DFT results

LaMgNi2Ge2 in P-3m1; DFT-r2SCAN; colour CIELAB (L*): 69; colour CIELAB (a*): 2; colour CIELAB (b*): -1; colour CIELAB (C*): 2
C10H10O5Pb in P-1; r2SCAN+rVV10; hole mass (at 17° from [01−1]): 1.1 m_e; hole mass (at 8° from the normal to the bc plane): 2.7 m_e; hole mass (at 6° from [011]): 5.5 m_e
Ba2PdCuSb2 in P-6m2; r2SCAN+rVV10; mean Bader basin volume (Ba): 28.0 Å³; mean Bader basin volume (Pd): 26.4 Å³; mean Bader basin volume (Cu): 21.1 Å³; mean Bader basin volume (Sb): 36.0 Å³
FrIrCl6 in R-3m; DFT-r2SCAN; Curie temperature: 161 K; mean field temperature: 208 K; Curie Weiss temperature: 208 K; magnon bandwidth: 75 meV
LaZr2Rh2 in I4/mmm; DFT-r2SCAN; states at the Fermi level: 0.65 per eV per atom
CrNi2 in I4/mmm; DFT-r2SCAN; volume: 11.2 Å³/atom
CmZr2F12 in C2/m; DFT-r2SCAN; formation energy: -3.83 eV/atom
Sc2Mg3Ni2 in Cmmm; DFT-r2SCAN; resistivity times mean free path along worst axis: 16.2 ×10⁻¹⁶ Ω m²
LiBaTmTe3 in Cmcm; r2SCAN+rVV10 (remark: 4f levels left out); energy above hull: 0.0 meV/atom; density: 6.15 g/cm³; formation energy with spin-orbit coupling: -1.710 eV/atom
LaPt4Al6 in P-6m2; DFT-r2SCAN; unscreened plasma energy of free electrons: 4.70 eV; least unscreened plasma energy over polarisations: 3.80 eV; lowest plasmon: 16.19 eV; plasmonic quality −ε1/ε2 at 633 nm: 0.29; sunlight absorbed by an opaque piece: 38 %; daylight through a 10 nm film: 32 %
C5H2N4 in Pca2_1; r2SCAN+rVV10; mean Bader basin volume (C): 8.8 Å³; mean Bader basin volume (H): 2.4 Å³; mean Bader basin volume (N): 19.7 Å³
Ra2SrNpO6 in P21/c; r2SCAN+U; nearest neighbours (Np–O): 2.07 Å; nearest neighbours (Sr–O): 2.46 Å; nearest neighbours (Ra–O): 2.79 Å
tungsten pentoxide in P2/m; r2SCAN+U; nearest neighbours (W–O): 1.79 Å
BaSr2Pt2 in P4/mbm; DFT-r2SCAN; mean interband ε2 from 800 to 2500 nm: 22
C6H16N6O10Zn in C2/c; r2SCAN+rVV10; electron mass (at 2° from [101]): 6.3 m_e; electron mass (along b): 13 m_e; electron mass (at 14° from [10−1]): 16 m_e
Y4AuC2Bi in P-6m2; DFT-r2SCAN; magnetic moment: 0.10 μB/atom